We ran r2SCAN + T-matrix and Boltzmann transport on N-site C (C(N)) in wurtzite aluminium nitride (P6_3mc, No. 186) (charge q = 0, spin moment 1 μB, n_def = 1×10²⁰ cm⁻³, orientationally averaged) (remark: this method missed its lab check; leaves out scattering by the defect's spin or reorientation) and found that its phononic thermal conductivity kph at 200 K is 169 W/m·K, its phononic thermal conductivity kph at 400 K is 102 W/m·K and its phononic thermal conductivity kph at 600 K is 73.8 W/m·K.
We ran r2SCAN+rVV10 on a slab model of the orthorhombic Pca21 ZrO2 (111) surface (free-standing, 8 cation layers) (c-axis polarization, per 46 Å² cell: 1 extra OH⁻ on the positive side, 1 extra H⁺ on the negative side) (remark: not checked against measurements) and found that its polar displacement ratio u_mid/u_bulk (mid-film component along u_bulk) is 103 %, its in-plane polar displacement of cations relative to anions at the film centre (magnitude) is 0.237 Å and its mid-film polar displacement δz (cations relative to anions, z toward the positive face) is 0.181 Å.
When the reaction MeCpH* → (MeCp)* + H* on Ru(0001) (MeCpH: 1-methylcyclopentadiene) is calculated with rev-vdW-DF2 (remark: not checked against measurements), the energy change of the surface reaction, each species adsorbed on its own is -0.69 eV.
When an O atom (bonded to 1 In and 2 Ga; to 2 In and 2 Ga without the defect; 2.98 Å from the defect) at interstitial H (charge -1; as H on metal; nearest metals In at 1.9 Å, In at 2.3 Å, In at 2.7 Å, In at 3.2 Å and Ga at 3.4 Å) in amorphous In-Ga oxide (In:Ga = 1:1) is calculated with LAK on r2SCAN geometries (remark: such values missed their lab check; a learned potential made the glass; usually not the lowest form at this charge), the nuclear quadrupole coupling constant C_Q of ¹⁷O is 3.78 MHz.
When SiH3(NiPr2) adsorbed on OH-terminated 4H-SiC(0001), with one OH on each top Si atom (adsorbed without dissociation, 1.02/nm²) is calculated with ωB97M-V//r2SCAN+rVV10 (remark: not checked against measurements; an idealized termination), the E_ads (negative for stable adsorption) is -0.61 eV.
When the removal of one surface atom as NH3(g) on H-covered TiN(100) at a coverage of 22.4 H atoms/nm², starting from the clean surface (cell area 0.71 nm²) is calculated with RPBE//r2SCAN+rVV10 (remark: not checked against measurements; a rebuilt layer, which a real surface needn't reach; an upper bound), the E_removal (easiest site found, any ligands from the surface) is 0.54 eV.
When the Mg PKA in magnesium monoxide (Fm-3m, No. 225) (PKA bonded to 6 O, 184-atom supercell, T = 0 K, recoil about 3° off [211] and 37° from the direction to a bonded neighbor, impact parameter 1.1 Å with the O atom 3.5 Å ahead) is calculated with r2SCAN molecular dynamics, the peak kinetic energy of any non-PKA atom (35.7 eV recoil) is 10.7 eV, the peak kinetic energy of any non-PKA atom (42.8 eV recoil) is 14.9 eV, the peak kinetic energy of any non-PKA atom (51.4 eV recoil) is 19.5 eV, the peak kinetic energy of any non-PKA atom (56.3 eV recoil) is 21.8 eV and the peak kinetic energy of any non-PKA atom (61.6 eV recoil) is 24.0 eV.
When an O atom (bonded to 2 In and 1 Zn; 3.81 Å from the defect) at an O vacancy holding two H (charge 0; as two H on metals; the missing O was bonded to 2 In and 2 Zn; nearest metals In at 2.1 Å, Zn at 2.2 Å, Zn at 2.3 Å, In at 2.3 Å and Zn at 3.3 Å) in indium zinc oxide (amorphous, 2 In per 1 Zn) is calculated with LAK on r2SCAN geometries (remark: such values missed their lab check; a learned potential made the glass), the nuclear quadrupole coupling constant C_Q of ¹⁷O is 4.05 MHz.